Computed values

formula  space group  case  method  remark  result
model Ru native oxide: disordered RuO2 overlayer on Ru(0001), 3.8 OH per nm²  -  reaction O-H* + Hf(NMe2)4 → O-Hf(NMe2)3* + HNMe2 (Hf(NMe2)4 = tetrakis(dimethylamido)hafnium) at a full inhibitor layer of (dimethylamino)trimethylsilane (bound by SiMe3(NMe2) + H* → SiC3H9* + C2H7N; 2.5 per nm²), 1.57 nm² surface unit cell, gas-phase pressure of 10 Pa  transition-state theory on r2SCAN+rVV10  not checked against measurements; a surface atom is drawn up, over an unknown barrier; from a constrained structure, not a true saddle; its electronic state is in doubt; one patch of a glass that a learned potential made; the separated products may be too high; the top may be a constrained point on the way into the layer; with estimated vibrations  log10(net TOF / s⁻¹) at 150 °C, without competing reactions -12.8; log10(net TOF / s⁻¹) at 250 °C, without competing reactions -11.4; log10(net TOF / s⁻¹) at 350 °C, without competing reactions -10.4
C  Fd-3m  Zn on C's site, in its lowest form at each charge  r2SCAN meta-GGA  the spin is unsure  lowest eigenvalue of the elastic dipole tensor in charge state 0 (positive for lattice expansion) 24.1 eV; middle principal value of the elastic dipole tensor Pij at q = 0 (positive = expands the crystal) 24.5 eV; largest eigenvalue of the defect force-dipole tensor at charge 0 (positive when the defect expands the lattice) 36.3 eV
gas-phase reaction InH3 + H2S → InH2(SH) + H2  -  -  transition-state theory on ωB97M-V//PBE0-D3(BJ)  not checked against measurements; the barrier from the reactants' complex may be much higher  lg(k′/s⁻¹) at 200 °C and 100 Pa coreactant partial pressure, pseudo-first-order -0.9; lg(k′/s⁻¹) at 300 °C and 100 Pa coreactant partial pressure, pseudo-first-order 0.0; lg(k′/s⁻¹) at 400 °C and 100 Pa coreactant partial pressure, pseudo-first-order 0.6
clean RuAl(110)  -  surface Ru atom (bonded to 2 H, 6 Al and 4 Ru, and to B of the adsorbate; 0.3 Å above the adsorbate-free surface's top heavy atom) beside intact adsorbed B2H6, adsorption density 1.00 nm⁻²  r2SCAN+rVV10  at best metastable, as a reacted form is lower  ruthenium–boron bond distance to the adsorbate 2.15 Å
Ru(CH2C(CH)CH2)(CO)3 adsorbed on Ru/Si-terminated CsCl-type RuSi(110)  -  -  rev-vdW-DF2  this method missed its lab check  formation energy w.r.t. Ru(s) + CH4(g) + H2O(g) + H2(g) 8.63 eV
gaseous Rh(C2H4)(acac)  -  acac: acetylacetonate  PW6B95-D3(BJ)//ωB97X-D3(BJ)  -  ΔE(singlet → triplet) 39.2 kJ mol⁻¹
Si-rich hydrogenated amorphous silicon nitride (a-SiN:H, 13 at.% H, Si52N56H16 supercell)  -  reaction Si-N + HF → Si-F + H-N of one molecule with one Si-N bond, at one 1.78 Å bond picked for a low transition state, with the attacked Si bonded to 3 N and 1 Si, and the leaving N to 3 Si at angles of 103° and 113° to the bond, with the molecule beside it, before it reacts  r2SCAN+rVV10  the glass is a bond-switching model  QTAIM charge of the attacked Si center 2.68 e; Bader charge on the leaving N atom -2.29 e; Bader charge q of the F from the incoming molecule -0.80 e; Bader charge q(H) of the transferred atom 0.72 e
amorphous In-Ga oxide (In:Ga = 1:1)  -  O atom (of a hydroxyl; neighbours Ga at 1.94 Å (which has 4 O), In at 2.15 Å (5 O); H at 0.970 Å; 0.97 Å from the defect) at interstitial H (charge -1; as a hydroxyl; nearest metals Ga at 2.4 Å, In at 2.6 Å, Ga at 2.9 Å, Ga at 3.0 Å and Ga at 3.1 Å)  HSE06 on r2SCAN geometries  such values missed their lab check; a learned potential made the glass; metals trap two of the electrons, and in HSE06 such forms are almost never as stable as charge +1; includes a lasting rearrangement of the glass  NQCC C_Q for ¹⁷O -6.76 MHz; asymmetry parameter of the nuclear quadrupole interaction 0.71
Ga-Zn-O in the amorphous phase (Ga:Zn at. ratio 1:1)  -  O atom (neighbours Ga at 1.84 Å (which has 4 O), Zn at 1.86 Å (3 O), Zn at 1.87 Å (4 O); 2.8 Å from the defect) at interstitial H (charge 0; as H on metal; nearest metals Zn at 1.8 Å, Zn at 1.9 Å, Zn at 3.0 Å, Ga at 3.2 Å and Zn at 3.3 Å)  HSE06 on r2SCAN geometries  a learned potential made the glass; the structure isn't a minimum in HSE06; this form is never the stable one in HSE06  s-channel spin population in the atom's projector augmented-wave sphere 0.002 electrons; spin-up minus spin-down p occupancy of the atom's PAW sphere 0.077 electrons
interstitial H near the Al2O3/GaN(0001) interface  -  in GaN, 1.3 Å from the Ga-face GaN(0001)/Al2O3 interface (no. 1), bonded to 1 N for q = +1 and 1 Ga for q = -1  HSE06 hybrid DFT  one site in one model  net magnetic moment (spin only) in charge state +1 0.00 μB; distance from the H atom to its nearest bonded neighbor, N, in the +1 charge state 1.012 Å; Q(H) from IAO analysis, charge state +1 0.24 e
freestanding ZrO2 membrane with (001) faces and 8 cation layers, derived from the polar oIII polymorph (Pca2_1)  -  polar c axis, 2 O replaced by 2 F apiece on each surface per 27 Å² cell, faces labeled by the as-cut polarization  r2SCAN on r2SCAN+rVV10 geometries  not checked against measurements; the film left that phase as it relaxed, and what it became depends on the search  excess energy normalised to surface area, averaged over both sides, taking the crystal and free HF and H2O at 0 K as zero -1.595 J/m²; ΔE vs. bulk m-phase (P21/c) and free HF and H2O at 0 K -282.3 meV per cation; E_vac(P+ face) − E_vac(P− face) 0.01 eV
F on O's site in amorphous In-Ga-Zn oxide (In:Ga:Zn = 3:2:1)  -  at an O site originally bonded to Ga at 1.88 Å, Zn at 2.15 Å, In at 2.17 Å, Ga at 2.25 Å, Fermi level at the conduction band minimum, against ½F2 and ½O2  HISS  a learned potential made the glass; not checked against measurements; one site in one model  E_form, charge state +1 -0.69 eV; E_form, charge state -1 -0.44 eV
Gd-doped polar orthorhombic ZrO2 (Pca2₁) with Gd on 12.5% of cation sites and charge-compensating vacancies on 3.12% of O sites  -  (001) film, εxx = εyy = 0%, single SQS cell (Zr28Gd4O62)  r2SCAN meta-GGA  not checked against measurements; a more distorted form of the stress-free polar phase is lower  unit-cell edge length a 5.309 Å; unit-cell edge b 5.122 Å; c 5.180 Å
β-Si3N4  -  N-site C, N site in a shell of 3 Si, mean radius 1.73 Å, charge states +1 and 0 with net moments of 0 μB and 1 μB respectively  r2SCAN meta-GGA  a lower electronic state was found; one vibration describes it poorly; such values missed their lab check  Huang–Rhys S of the final charge state +1 after a vertical transition at the geometry of charge state 0 11; effective phonon energy at charge +1, +1/0 configuration coordinate 60 meV; Huang–Rhys S of the final charge state 0 after a vertical transition at the geometry of charge state +1 72; effective phonon energy at charge 0, +1/0 configuration coordinate 45 meV; full width at half maximum of the emission band at 0 K for electron capture at charge +1 0.89 eV
the reaction CH3N(CH2)CH2CHN(CH3)CH3* → CH3N(CH2)CH2CHN(CH2)CH3* + H* on Co/Si-terminated CoSi(100)  -  -  harmonic transition-state theory on optB88-vdW//rev-vdW-DF2  the same calculation in rev-vdW-DF2 missed its lab check on barriers  log10(kf/s⁻¹) at 200 °C 6.0; log10(kf/s⁻¹) at 300 °C 7.3; log10(kf/s⁻¹) at 400 °C 8.3; 300 °C reverse rate constant per site at unit coverages, log10(k/s⁻¹) 10.5
capture of a free electron by vapor-phase RhO(OH) with dissociation to RhO⁻ + OH  -  -  B2GP-PLYP-D3(BJ)//ωB97X-D3(BJ)  not checked against measurements  thermodynamic threshold (T = 0 K) 1.61 eV
B2 ScRu  -  -  r2SCAN meta-GGA  not checked against measurements  (ħω_p)² 57.7 eV²
one B atom on free-standing monolayer h-BN with a divacancy  -  position: landing site  r2SCAN+rVV10  -  ω_max of the guest (harmonic, fixed sheet) 1062 1/cm; 2nd largest harmonic wavenumber from the guest-only partial Hessian (sheet frozen) 737 1/cm; harmonic wavenumber ν̃ of the 3rd highest guest mode (rigid sheet) 421 1/cm
Ca1 P2 Pd2  I4/mmm  -  DFT (PBEsol)  not checked against measurements  Sharvin conductance per unit area through the (001) plane 0.676 ×10¹⁵ S/m²; Sharvin conductance per unit area through the (100) plane 0.501 ×10¹⁵ S/m²; Sharvin conductance per unit area through the (110) plane 0.516 ×10¹⁵ S/m²; Sharvin conductance per unit area through the (101) plane 0.546 ×10¹⁵ S/m²; Sharvin conductance per unit area through the (111) plane 0.529 ×10¹⁵ S/m²; orientation-averaged ballistic conductance per unit area 0.580 ×10¹⁵ S/m²
CH3C adsorbed on Si-terminated PtSi(011) (axes b < a < c)  -  -  optB88-vdW//rev-vdW-DF2  the same calculation in rev-vdW-DF2 missed its lab check; the surface itself rearranges  ΔEf [CH4(g)/H2(g) reference] 2.39 eV
amorphous 3:1:2 indium-gallium-zinc oxide  -  O atom (of a hydroxyl; neighbours Ga at 1.91 Å (which has 5 O), Zn at 2.02 Å (4 O); H at 0.989 Å; 0.99 Å from the defect) at interstitial H (charge -1; as a hydroxyl; nearest metals Zn at 2.3 Å, Ga at 2.4 Å, Zn at 2.7 Å, In at 2.8 Å and Ga at 2.8 Å)  r2SCAN meta-GGA  not checked against measurements; a learned potential made the glass; it may ionize in a larger cell; metals trap two of the electrons, and in HSE06 such forms are almost never as stable as charge +1; includes a lasting rearrangement of the glass; without the cell's charged background, about 0.2 eV higher per unit of positive charge; with the core hole its sign may differ  initial-state O 1s binding energy relative to the average for oxygen in the defect-free film 0.41 eV; O 1s BE shift (initial state only, same atom, defective minus pristine) 0.79 eV
Se-substitutional Ga in freestanding ML 2H-WSe2  -  -  dielectric-dependent range-separated hybrid r2SCAN  such values missed their lab check  (-/2-) defect level above the top of the valence band 2.76 eV; (-/2-) defect level below the bottom of the conduction band -0.19 eV; (-1/-2) charge transition level relative to the vacuum level -3.00 eV
clean (010) face of orthorhombic NiSi (Pnma, shortest axis b)  -  surface Si atom (bonded to 4 Ni and Si, and to Si of the adsorbate; 0.1 Å above the adsorbate-free surface's top heavy atom; one of 2 alike) beside reacted SiI4 (split into I2Si (on Ni and Si) and 2 × I (on Ni and Si)), adsorption density 0.89 nm⁻²  RPBE ΔSCF on r2SCAN+rVV10 geometries  its lab check passed, but had no case like this; the thin slab distorts; the surface is metastable, as it has a lower form; other products may be lower  Fermi-referenced Si 2p3/2 XPS binding energy calibrated to a single measured peak 99.15 eV; Si 2p3/2 chemical shift referenced to the substrate's own Si 2p3/2 line -0.53 eV
gaseous 1,2,4-triazole  -  N atom (bonded to C and N), isolated molecule  r2SCAN ΔSCF on r2SCAN+rVV10 geometries  -  N 1s core ionization energy (vacuum-level reference, calibrated using one measured peak) 405.79 eV; XPS chemical shift of N 1s vs. N bonded to 3 H in NH3(g) 0.27 eV; initial-state N 1s chemical shift referenced to N bonded to 3 H atoms in the free NH3 molecule 1.48 eV; N 1s final-state shift (screening part only) vs. N bonded to 3 H in NH3(g) -1.21 eV
model SiOCH: methylated a-SiO2, 2.8 Si-CH3 nm⁻², 1.4 OH nm⁻²  -  reaction OH* + CF3C2H4SH → C3H4F3S* + H2O, 1.45 nm² surface unit cell, gas-phase pressure of 10 Pa  transition-state theory on ωB97M-V//r2SCAN+rVV10  r2SCAN+rVV10 missed its lab check on sticking probabilities; one patch of a glass that a learned potential made; the slab may have a lower form  log10(net TOF / s⁻¹) at 150 °C, without competing reactions -14.8; log10(net TOF / s⁻¹) at 250 °C, without competing reactions -12.2; log10(net TOF / s⁻¹) at 350 °C, without competing reactions -10.5; log10(net TOF / s⁻¹) at 450 °C, without competing reactions -9.2
amorphous InGaZnO4  -  O atom (bonded to 1 In, 1 Ga and 2 Zn at 1.82 to 2.20 Å), defect-free, quenched sample 7  r2SCAN meta-GGA  such values missed their lab check; a learned potential made the glass  NQCC C_Q for ¹⁷O 3.22 MHz; asymmetry parameter of the nuclear quadrupole interaction 0.88
SiO adsorbed on Ru(10-15)  -  -  rev-vdW-DF2  this method missed its lab check  adsorption energy, with more negative values meaning stronger binding -4.18 eV; formation energy w.r.t. H2O(g) + SiH4(g) + H2(g) -2.87 eV
amorphous TiO2 with 4.1 OH/nm²  -  reaction C4H9S* + H2 → BuSH + H* at a full inhibitor layer of butanethiol (bound by BuSH + OH* → C4H9S* + H2O; 2.7 per nm²), 1.46 nm² surface unit cell, gas-phase pressure of 10 Pa  transition-state theory on rev-vdW-DF2//r2SCAN+rVV10  r2SCAN+rVV10 missed its lab check on layers' densities and losses; one patch of a glass that a learned potential made; the loss may only thin the layer  log10(net TOF / s⁻¹) at 150 °C, without competing reactions -12.4; log10(net TOF / s⁻¹) at 250 °C, without competing reactions -8.6; log10(net TOF / s⁻¹) at 350 °C, without competing reactions -6.1; log10(net TOF / s⁻¹) at 450 °C, without competing reactions -4.5
Si(110), with one H on each top Si atom  -  etch step H2O2(g) → H2O (near the surface, with no covalent bond to it) + O (on the site's own Si and its neighbour Si), with the surface's Si-Si (the named bond) parted (the first reaction of H2O2 near the Si-Si chain bond of (*Si)(*SiH)SiF2; once the site has reacted with 1 HF), 1.25 nm² cell  RPBE//r2SCAN+rVV10  not checked against measurements  energy of adsorption before reaction (negative = favourable) 0.01 eV; ΔE_rxn from isolated reactants to product -4.65 eV
Si-terminated NiSi2(111) (CaF2 structure) after random H deposition to an areal density of 8.0 atoms/nm² and a post-deposition anneal  -  average of 2 samples, as-cut top layer 0.78 Å above the next (Ni) layer, surface cell area 151 Å²  LAK + Boltzmann transport  the same calculation in r2SCAN missed its lab check on pure metals  1 - p (0 for a specular surface) 0.633; Δρ·d per surface, thick-film limit 19.83 μΩ cm nm
antipolar orthorhombic (Pbca) HfO2 with V on 3.12% of the cation sites and N on 1.56% of the anion sites  -  stress-free, one quasi-random Hf31VO63N cell  r2SCAN+rVV10  not checked against measurements  smallest pseudocubic lattice constant 4.981 Å; intermediate edge length of the pseudocubic cell 5.041 Å; largest pseudocubic lattice parameter 5.212 Å
Σ11 (554)/(-1-18)[1-10] asymmetric tilt grain boundary in bcc Ta  -  -  PBEsol with spin–orbit coupling + Landauer transport  the same calculation in r2SCAN missed its lab check  area-normalized resistance 0.757 fΩ m²; mean electron reflection probability for incidence from the (554) grain 56.9 %; mean electron reflection probability for incidence from the (-1-18) grain 57.9 %; Landauer conductance per unit cross-sectional area 0.7583 ×10¹⁵ S/m²